## HfO2(001) (monoclinic, fluorinated, bridging F: 7.6 nm⁻²), surface O atom (bonded to 2 Hf, and to Ti of the adsorbate; 0.2 Å below the adsorbate-free surface's top heavy atom) beside intact adsorbed TiCl4, coverage 0.95 per nm²
r2SCAN ΔSCF on r2SCAN+rVV10 geometries results
remark: its lab check passed, but had no case like this; one of several forms of this termination; the surface is metastable, as it has a lower form
E_B(O 1s) (adsorbate-free surface E_vac = 0, calibrated to one experimental line): 536.64 eV
XPS chemical shift of O 1s from the substrate component: 0.20 eV
O 1s XPS shift due to initial-state effects, measured from the substrate's own peak: 0.21 eV
O 1s final-state shift vs. the substrate line: -0.01 eV

## o-phase Hf0.5Zr0.5O2 MIM stack (TiN(111) electrodes, O excess of 5.6 atoms nm⁻²), added O atom (bonded to 1 Hf at 2.04 Å and 3 Ti at 2.13 to 2.15 Å; 1.2 Å outside the electrode's outer plane that the polarization points towards) at interstitial O (1.2 Å outside the electrode's outer plane that the polarization points towards) in a stack
LAK ΔSCF on r2SCAN geometries results
remark: atoms' shifts narrowly missed their lab check; one small model of the interface; the oxide has a head-to-head domain wall; includes a wider rearrangement of the stack; atoms move off their sites; the oxide's binding energies are probably too high
O 1s BE (vs. E_F, calibrated to one measured line): 531.41 eV

## SiO2(101) (α-cristobalite) with 4.9 Si-H per nm², O atom (in C5H9O2; bonded to C, and to Si of the surface; accepting an H bond from O) of reacted acetylacetone (enol) (turned into C5H9O2 (with H from the slab, on Si)), coverage 0.61 per nm²
HSE06 ΔSCF on r2SCAN+rVV10 geometries results
remark: its lab check passed, but had no case like this; other products may be lower
E_B(O 1s) (adsorbate-free surface E_vac = 0, calibrated to one experimental line): 537.53 eV
XPS chemical shift of O 1s from the substrate component: -0.10 eV

## OH-terminated m-ZrO2(-111) (4.5 bridging OH nm⁻²), surface O atom (bonded to 3 Zr, and to Cl of the adsorbate; 0.9 Å below the adsorbate-free surface's top heavy atom) beside intact adsorbed ClF3, coverage 0.75 per nm²
r2SCAN ΔSCF on r2SCAN+rVV10 geometries results
remark: its lab check passed, but had no case like this; at best metastable, as a reacted form is lower
E_B(O 1s) (adsorbate-free surface E_vac = 0, calibrated to one experimental line): 535.25 eV
XPS chemical shift of O 1s from the substrate component: 0.59 eV
O 1s XPS shift due to initial-state effects, measured from the substrate's own peak: 0.84 eV
O 1s final-state shift vs. the substrate line: -0.25 eV

## (0001)-oriented α-Al2O3 with its surface hydroxylated to 15.3 bridging OH per nm², surface O atom (bonded to H and 2 Al, and to Al of the adsorbate; level with the adsorbate-free surface's top heavy atom; one of 2 alike) beside the adsorbed product of the step O-H* + AlMe2(OiPr) → O-AlMe(OiPr)* + CH4, coverage 0.73 per nm²
PBEsol ΔSCF on r2SCAN+rVV10 geometries results
remark: its lab check passed, but had no case like this; the product may have lower forms
E_B(O 1s) (adsorbate-free surface E_vac = 0, calibrated to one experimental line): 536.35 eV
XPS chemical shift of O 1s from the substrate component: 2.01 eV

## bare (0001) β-Si3N4, O atom (bonded to C, and to Si of the surface; one of 2 alike) of intact adsorbed CO2, coverage 0.67 per nm²
PBEsol ΔSCF on r2SCAN+rVV10 geometries results
remark: its lab check passed, but had no case like this; the surface is metastable, as it has a lower form
E_B(O 1s) (adsorbate-free surface E_vac = 0, calibrated to one experimental line): 539.03 eV

## clean (0001) surface of hexagonal La2O3, O atom (bonded to H and C, and to 2 La of the surface) of intact adsorbed HCOOH, coverage 0.83 per nm²
HSE06 ΔSCF on r2SCAN+rVV10 geometries results
remark: its lab check passed, but had no case like this; at best metastable, as a reacted form is lower; a bond of the surface opens; a little less sure, as it converged slowly
E_B(O 1s) (adsorbate-free surface E_vac = 0, calibrated to one experimental line): 537.01 eV

## bare anatase TiO2(101), O atom (bonded to H and C; donating an H bond to O) of intact adsorbed hexafluoroacetylacetone (enol), coverage 0.86 per nm²
r2SCAN ΔSCF on r2SCAN+rVV10 geometries results
remark: its lab check passed, but had no case like this; at best metastable, as a reacted form is lower
E_B(O 1s) (adsorbate-free surface E_vac = 0, calibrated to one experimental line): 538.31 eV
XPS chemical shift of O 1s from the substrate component: 2.72 eV
O 1s XPS shift due to initial-state effects, measured from the substrate's own peak: 0.52 eV
O 1s final-state shift vs. the substrate line: 2.20 eV